Simulation summary

- Y3S4 (Cmmm): DFT-r2SCAN intensity reflection coefficient at 450 nm 15 %, intensity reflection coefficient at 550 nm 10 %, intensity reflection coefficient at 633 nm 8 %, intensity reflection coefficient at 650 nm 7 %
- Cd(NH3)2B6O10N2H6 (Fdd2): r2SCAN+rVV10 m_e*[001] 0.54 mₑ, electron mass parallel to the b-axis 0.58 mₑ, m_e*[100] 0.61 mₑ
- K8O3Br2 (C2/m): r2SCAN+rVV10 energy spacing of the two uppermost valence bands 0.00 eV
- ordered Zr0.5Ti0.5Pd (P21/m): DFT-r2SCAN formation energy -0.59 eV atom⁻¹
- Ba2Rh2Sn2N (C2/m): DFT-r2SCAN ⟨q_Bader⟩(Ba) 1.30 e, ⟨q_Bader⟩(Rh) -0.62 e, ⟨q_Bader⟩(Sn) -0.10 e, ⟨q_Bader⟩(N) -1.17 e
- Sc7Ru3 (C2/m): DFT-r2SCAN electron population outside the atomic regions per formula unit 0.50
- Ca2AsAt (R-3m): r2SCAN+rVV10 ⟨V_Bader⟩(Ca) 15.2 Å³, ⟨V_Bader⟩(As) 43.7 Å³, ⟨V_Bader⟩(At) 52.4 Å³
- Pd3AuO6 (Cmmm): DFT-r2SCAN C44 27.2 GPa, C55 43.9 GPa, C66 69.5 GPa